At the DFT-r2SCAN level, Ga2RuIr in Fm-3m (remark: doubtful) shows an avg. Fermi velocity vF of 8.646 10⁵ m/s.

At the DFT-PBEsol level, Heusler Co₂FeGe in Fm-3m, No. 225 ((110) in-plane biaxial strain of -1%) shows an avg. Fermi velocity vF of 2.157 10⁵ m/s, a spin polarization around the Fermi energy of -67.14 %, a largest local magnetic moment (spin contribution) of 2.778 μB, a strain energy of 2.908 meV atom⁻¹ and an average in-plane stress (σxx + σyy)/2 (tensile > 0) of -3.885 GPa.

At the DFT (LDA) level, AgAuNiSn in P3m1 (at 5 GPa) (remark: doubtful) shows an avg. Fermi velocity vF of 5.875 10⁵ m/s.

According to DFT (LDA), 3R-niobium disulfide (+1% strain applied along the [11-20] axis) has an avg. Fermi velocity vF of 2.531 10⁵ m/s, a strain energy of 0.945 meV atom⁻¹ and a uniaxial stress (+ tensile, − compressive) of 1.612 GPa.

At the rVV10 level, MnTe in P4/nmm (remark: not the ground state; doubtful) shows an avg. Fermi velocity vF of 2.537 10⁵ m/s.

At the DFT-r2SCAN level, Pr2ZnSi in P4/mmm shows an avg. Fermi velocity vF of 2.086 10⁵ m/s, a spin polarization around the Fermi energy of 58.00 % and a largest local magnetic moment (spin contribution) of 2.296 μB.

At the rMS-RPBEl level, Co₃Ir in Pm-3m, No. 221 shows an avg. Fermi velocity vF of 3.894 10⁵ m/s and a largest local magnetic moment (spin contribution) of 1.919 μB.

At the DFT-HSE06 level, MoIn in P4/nmm, No. 129 (remark: doubtful) shows an avg. Fermi velocity vF of 5.927 10⁵ m/s.

According to GW (G0W0@PBEsol), indium phosphide (InP) in Pm-3m, No. 221 has an avg. Fermi velocity vF of 8.751 10⁵ m/s.

According to DFT-PBEsol, L12 Rh₃V ((001) in-plane biaxial strain of +1.6%) has an avg. Fermi velocity vF of 4.735 10⁵ m/s, a strain energy of 9.490 meV atom⁻¹ and an average in-plane stress (σxx + σyy)/2 (tensile > 0) of 7.123 GPa.

At the DFT-PBEsol level, RuMoNb₂ in P4/mmm, No. 123 (in the unit cell of Nb₂MoCo) (remark: doubtful) shows an avg. Fermi velocity vF of 3.675 10⁵ m/s.

At the DFT-PBEsol level, NbPt3 in I4/mmm (+2.4% biaxial strain in the (001) plane, other dimensions held) shows an avg. Fermi velocity vF of 4.378 10⁵ m/s, a strain energy of 29.48 meV atom⁻¹ and an average in-plane stress (σxx + σyy)/2 (tensile > 0) of 13.12 GPa.

According to AM05, TiMoRu2 in P4/mmm (+0.8% biaxial strain in the (100) plane) has an avg. Fermi velocity vF of 4.207 10⁵ m/s.

According to DFT-r2SCAN, RhSc₂Mg in P4/mmm, No. 123 (in the unit cell of MgSc₂Co) (remark: doubtful) has an avg. Fermi velocity vF of 3.041 10⁵ m/s.

According to DFT-PBEsol, IrSr₂Ge in R3m, No. 160 (remark: doubtful) has an avg. Fermi velocity vF of 3.453 10⁵ m/s.

At the AM05 level, platinum monogermanide (PtGe) in P6₃/mmc, No. 194 (remark: doubtful) shows an avg. Fermi velocity vF of 7.903 10⁵ m/s.

At the TM level, La2ZnSi in P4/mmm shows an avg. Fermi velocity vF of 3.333 10⁵ m/s.

At the HSE12s level, sulfur (S) in Pm-3m, No. 221 (1.5 GPa) (remark: doubtful) shows an avg. Fermi velocity vF of 17.85 10⁵ m/s.

According to DFT-r2SCAN, CuAu₃ in Pm-3m, No. 221 has an avg. Fermi velocity vF of 8.979 10⁵ m/s, a GH of 28.83 GPa, an aggregate Young's modulus Y (VRH) of 81.45 GPa, an elastic stiffness constant C11 of 179.9 GPa, an elastic stiffness constant C12 of 142.8 GPa and an elastic stiffness constant C44 of 38.74 GPa.

At the HSEsol level, In2BiSe in R-3m shows an avg. Fermi velocity vF of 11.04 10⁵ m/s.

According to DFT (LDA), ZnCuIrRu in F-43m, No. 216 has an avg. Fermi velocity vF of 2.252 10⁵ m/s.

According to TM, TlSr₃ in P4/mmm, No. 123 has an avg. Fermi velocity vF of 3.344 10⁵ m/s.

At the WC level, HfZr2Cu in P4/mmm (remark: doubtful) shows an avg. Fermi velocity vF of 2.933 10⁵ m/s.

At the DFT-r2SCAN level, NiAs-type ScTe in P63/mmc (-0.5% biaxial strain in the (10-10) plane) (remark: doubtful) shows an avg. Fermi velocity vF of 2.976 10⁵ m/s.